At the rev-vdW-DF2 level, the surface reaction SiCl₂F(ads) → SiCl₂(ads) + F(ads) on C49-TiSi₂(021) with Si termination (lattice parameters a < c < b) (remark: this method missed its lab check) shows an intrinsic activation energy of the surface step, from the adsorbed reactant of 0.74 eV.

At the RPBE//rev-vdW-DF2 level, the reaction Al(CH3)3* → Al(CH3)2* + CH3* on Al/Ni-terminated NiAl(110) precovered with 5.3 CH3 per nm² (simulation cell of 0.94 nm² in the surface plane) (remark: the saddle has no imaginary mode on a rigid slab; the reactant is unbound in this method, so this means little) shows an intrinsic activation energy of the surface step, from the adsorbed reactant of 0.15 eV.

According to RPBE//rev-vdW-DF2, cleavage of oxygen from surface-bound HCO, with CH and O both staying adsorbed, on RuAl(100) terminated by aluminum has an intrinsic activation energy of the surface step, from the adsorbed reactant of 0.48 eV.

At the RPBE//rev-vdW-DF2 level, dissociation of adsorbed SiBr₂N(CH₃)₂ into SiBrN(CH₃)₂* and Br* on Si-terminated t-MoSi₂(112) (tetragonal) shows an intrinsic activation energy of the surface step, from the adsorbed reactant of 0.07 eV.

At the RPBE//rev-vdW-DF2 level, SiH* → H* + Si* on Ir(211) shows an intrinsic activation energy of the surface step, from the adsorbed reactant of 0.30 eV.

At the rev-vdW-DF2 level, the elementary step CH₃CHCH₂* → CH₃CHCH* + H* on the Al-terminated (110) surface of γ-TiAl (remark: this method missed its lab check) shows an intrinsic activation energy of the surface step, from the adsorbed reactant of 0.52 eV and an apparent activation barrier, referenced to the gas-phase reactant of 0.11 eV.

According to RPBE//rev-vdW-DF2, the surface reaction CH₂CHCHCH₂O_ads → CH₂CHCHCHO_ads + H_ads on single-crystal Rh(211) has an intrinsic activation energy of the surface step, from the adsorbed reactant of 0.37 eV.

At the optB88-vdW//rev-vdW-DF2 level, dissociation of adsorbed SiHCH₃ into SiCH₃* and H* on Si-terminated t-WSi₂(112) (tetragonal) (remark: the same calculation in rev-vdW-DF2 missed its lab check; the barrier may be too low, as DFT didn't follow the whole path) shows an intrinsic activation energy of the surface step, from the adsorbed reactant of 0.56 eV.

According to RPBE//rev-vdW-DF2, the reaction Ru(dmbd)(CO)* → Ru(dmbd)* + CO* on Ru(0001) (dmbd: 2,3-dimethylbutadiene) (remark: the top lies below the separated reactants or products) has an intrinsic activation energy of the surface step, from the adsorbed reactant of -0.20 eV.

According to optB88-vdW//rev-vdW-DF2, dissociation of adsorbed Co(CH₂CHCH) into Co* and CH₂CHCH* on Co/Si-terminated CoSi(100) (remark: the same calculation in rev-vdW-DF2 missed its lab check) has an intrinsic activation energy of the surface step, from the adsorbed reactant of 1.40 eV.

At the rev-vdW-DF2 level, O₂* dissociation into 2 O* on the Al/Rh-terminated RhAl(110) surface (remark: this method missed its lab check; it probably has a faster way to split) shows an intrinsic activation energy of the surface step, from the adsorbed reactant of 0.01 eV and an apparent activation barrier, referenced to the gas-phase reactant of -1.51 eV.

According to RPBE//rev-vdW-DF2, the bond-breaking step that turns adsorbed Ti(NH₂)Br₃ into adsorbed Ti(NH₂)Br₂ plus bromine adatom on N/Ti-terminated TiN(100) has an intrinsic activation energy of the surface step, from the adsorbed reactant of 0.82 eV.

According to rev-vdW-DF2, the bond-breaking step that turns adsorbed CH₂CNCH into adsorbed CHCNCH plus hydrogen adatom on Al/Ir-terminated IrAl(110) (remark: this method missed its lab check) has an intrinsic activation energy of the surface step, from the adsorbed reactant of 0.49 eV.

According to RPBE//rev-vdW-DF2, the reaction Ni(CH3N(CH2)CH2CH(CH3)O)* → Ni* + CH3N(CH2)CH2CH(CH3)O* on Ni-terminated δ-Ni2Si(100) (axes b < a < c) (remark: the barrier may be too low, as DFT didn't follow the whole path; DFT didn't follow the whole path) has an intrinsic activation energy of the surface step, from the adsorbed reactant of 0.98 eV.

At the RPBE//rev-vdW-DF2 level, the reaction Ni(dmap)2* → Ni(CH3N(CH2)CH2CH(CH3)O)(dmap)* + H* on Ni(111) (dmap: 1-dimethylamino-2-propoxide) (remark: the reactant is unbound in this method, so this means little) shows an intrinsic activation energy of the surface step, from the adsorbed reactant of 1.14 eV.

According to rev-vdW-DF2, the surface reaction MoOCl₄_ads → MoCl₄_ads + O_ads on single-crystal Mo(110) (remark: this method missed its lab check; the saddle has no imaginary mode on a rigid slab; it probably has a faster way to split; further bonds break past the saddle) has an intrinsic activation energy of the surface step, from the adsorbed reactant of 0.16 eV and an apparent activation barrier, referenced to the gas-phase reactant of -5.92 eV.

According to r²SCAN+rVV10//rev-vdW-DF2, the decomposition of adsorbed cyclo[CH₂CH₂CH₂CH₂CH₂] to adsorbed cyclo[CH₂CH₂CH₂CH₂CH] and adsorbed H on Si-terminated IrSi(011) (cell axes b < a < c) (remark: the same calculation in rev-vdW-DF2 missed its lab check) has an intrinsic activation energy of the surface step, from the adsorbed reactant of 0.82 eV and an apparent activation barrier, referenced to the gas-phase reactant of 0.25 eV.

At the RPBE//rev-vdW-DF2 level, the reaction cyclo[CH2CH2CH2CH2CH2]* → cyclo[CH2CH2CH2CH2CH]* + H* on Mo/N-terminated β-Mo2N(001) (remark: the reactant is unbound in this method, so this means little) shows an intrinsic activation energy of the surface step, from the adsorbed reactant of 0.91 eV.

At the rev-vdW-DF2 level, the decomposition SiCl₃CH₂CHCH₂* → SiCl₂CH₂CHCH₂* + Cl* over Si-terminated PtSi(011), indexed with b < a < c (remark: this method missed its lab check) shows an intrinsic activation energy of the surface step, from the adsorbed reactant of 0.93 eV and an apparent activation barrier, referenced to the gas-phase reactant of -0.86 eV.

According to rev-vdW-DF2, the reaction C2H4* → CH2CH* + H* on Al/Sc-terminated Al3Sc(111) (remark: this method missed its lab check) has an intrinsic activation energy of the surface step, from the adsorbed reactant of 1.01 eV and an apparent activation barrier, referenced to the gas-phase reactant of 0.02 eV.

According to rev-vdW-DF2, the reaction CH3C(CH)NCCHN* → CH3C(C)NCCHN* + H* on Al/Co-terminated CoAl(110) (remark: this method missed its lab check) has an intrinsic activation energy of the surface step, from the adsorbed reactant of 0.32 eV.

According to optB88-vdW//rev-vdW-DF2, the reaction iPr-dad* → CH3CH(CH3)NCHCNCH(CH3)CH3* + H* on Si-terminated NiSi2(111) (iPr-dad: 1,4-diisopropyl-1,4-diazabutadiene) (remark: the same calculation in rev-vdW-DF2 missed its lab check) has an intrinsic activation energy of the surface step, from the adsorbed reactant of 1.30 eV and an apparent activation barrier, referenced to the gas-phase reactant of -1.53 eV.

At the optB88-vdW//rev-vdW-DF2 level, Ta(NH₃)I₃* → TaI₃* + NH₃* on the N-terminated ε-TaN(101̄1) surface (remark: the same calculation in rev-vdW-DF2 missed its lab check; only an estimate, as no saddle converged) shows an intrinsic activation energy of the surface step, from the adsorbed reactant of 0.72 eV.

At the r²SCAN+rVV10//rev-vdW-DF2 level, cleavage of chlorine from surface-bound Ti(CH₃)Cl, with Ti(CH₃) and Cl both staying adsorbed, on Al₃Ti(110) terminated by aluminum (remark: the same calculation in rev-vdW-DF2 missed its lab check; the program warned about an electronic state) shows an intrinsic activation energy of the surface step, from the adsorbed reactant of 1.02 eV.